the product complex of the gas-phase protolysis IrF6 + HCOOH → Ir(HCOO)F5 + HF, quartet by ωB97X-D3(BJ) => iridium–fluorine distance for the bond that the reaction cleaves 3.59 Å, Ir–F Mayer BO (bond cleaved in the reaction) 0.02, hydrogen–oxygen distance for the bond that the reaction cleaves 3.66 Å, H–O Mayer BO (bond cleaved in the reaction) 0.00, Ir–O distance (bond formed in the reaction) 2.06 Å, Mayer bond order of the Ir–O bond formed in the reaction 0.47